DFT results

r2SCAN on HSE06 geometries predicts that Cr on Ga's site in wurtzite GaN in P63mc (charge 0, spin 3/2, about C1 symmetry, nucleus: Ga with 4 N at 1.95 Å, 3.2 Å from the atom with the most spin) (remark: the isotropic part lacks core polarization; in a test radical the isotropic part was over 25% off the all-electron value) has a gallium-69 contact hyperfine constant of 32.2 MHz and a ⁶⁹Ga anisotropic hyperfine parameter b (A∥ = a + 2b) of 1.30 MHz.